First-principles data

DFT (PBE) run on HfZrSe2Te2 [Pm], sheet, 3 layers (remark: doubtful: the k-mesh, or the interpolation on it, may be too coarse) finished: average DOS within approximately ±0.2 eV of the Fermi level = 0.202 states/eV per atom
DFT (PBEsol) run on rutile vanadium(IV) oxide [P4_2/mnm], (100) slab, 11.3 Å thick finished: average DOS within approximately ±0.2 eV of the Fermi level = 0.466 states/eV per atom, spin polarization near the Fermi level = 84.83 %, maximum local spin moment = 1.243 μB
DFT (PBE) run on Fe, (001) film, about 7 Å thick finished: average DOS within approximately ±0.2 eV of the Fermi level = 1.080 states/eV per atom, spin polarization near the Fermi level = -45.36 %, maximum local spin moment = 2.943 μB
r2SCAN+rVV10 run on TiHf3CN3 [P4mm], (110) slab, 6.8 Å thick (remark: doubtful) finished: average DOS within approximately ±0.2 eV of the Fermi level = 0.208 states/eV per atom